DFT results

With rMS-RPBEl, we obtain for orthorhombic RhPd₅ (Cmmm) a density of states N(E) averaged over approximately EF ± 0.2 eV of 1.941 states/eV per atom.